DFT results

Task: estimate the MS2 result for an ultrathin sheet of SnTe2.
Answer: density of states within about 0.2 eV of the Fermi level 0.407 states/eV per atom

Q: What does r2SCAN meta-GGA give for tetragonal LaTiAl2O6 (space group P4/nbm, tetragonal)?
A: The largest spin moment on one atom is 0.793 μB.

Q: What does r2SCAN+D3(BJ) give for monoclinic Mg2CdSn5O8 (space group Pm, monoclinic) (under an applied pressure of 4 GPa)?
A: The lattice constant a is 7.959 Å, the lattice constant b is 3.508 Å, the lattice constant c is 9.216 Å, the density is 5.886 g/cm³, the mean distance to the nearest neighbour is 2.074 Å and the shortest distance from Cd to its first shell of neighbours is 2.248 Å.

Task: estimate the GGA-PBEsol result for TaNbAs2O10 (space group Pm).
Answer: volume 11.5 Å³ per atom

Q: What does GGA-PBEsol give for rhombohedral MgZn2O3 (space group R3, rhombohedral)?
A: The static permittivity is 8.3.

Task: estimate the DFT-LDA result for trigonal ordered WS1.5Se0.5 (space group P3m1, trigonal) (-2.4% (0001) biaxial strain).
Answer: calculated band gap 0.79 eV

Task: estimate the GGA-PBEsol result for Ge6SeTe5 (space group Cm) (+2% biaxial strain in the (001) plane, other dimensions held).
Answer: mean electron mass 0.24 electron masses

Task: estimate the PET-OMAD-S (machine-learned potential) result for cubic La2FeTiS6 (space group Fm-3m, cubic) (under an applied pressure of 6 GPa).
Answer: volume 17.8 Å³ per atom

Q: What does GGA-PBE give for rhombohedral Hf2Ti2VN5 (space group R-3m, rhombohedral) (ε_[11-20] = -4.5%, uniaxial)?
A: The calculated band gap is 0.00 eV.

Task: estimate the GGA-PBE result for orthorhombic TiNbRu4Al2 (space group Pmm2, orthorhombic).
Answer: calculated band gap 0.00 eV

Q: What does r2SCAN meta-GGA give for tetragonal B2Te5 (space group I4/m, tetragonal)?
A: The lowest optical phonon at the zone centre (negative if imaginary) is 80.31 cm⁻¹.

Q: What does Vashishta (force field) give for InP (+2% biaxial strain parallel to (001), zero out-of-plane strain)?
A: The energy relative to the unstrained cell is 9.459 meV/atom and the mean in-plane stress, positive in tension is 2.851 GPa.

Task: estimate the PET-OMat-S (machine-learned potential) result for SrBaRhO4 (space group I4mm) (-2.4% biaxial strain in the (001) plane).
Answer: energy relative to the unstrained cell 13.45 meV/atom and mean in-plane stress, positive in tension -6.493 GPa

Task: estimate the GGA-PBEsol result for HfSi2N4 (space group R3m).
Answer: volume 10.1 Å³ per atom

Task: estimate the r2SCAN meta-GGA result for KAl4O6I (space group P6/mmm).
Answer: energy of formation -2.47 eV per atom

Task: estimate the MACE-MPA-0 (machine-learned potential) result for Ca6SnSiN2 (space group Fm-3m).
Answer: lowest optical phonon at the zone centre (negative if imaginary) -25.58 cm⁻¹